Calculated properties

hexagonal InScS3 (space group P6_3/mmc) was studied in SevenNet-0 (machine-learned potential), where its cell volume per atom equals 23.7 Å³/atom.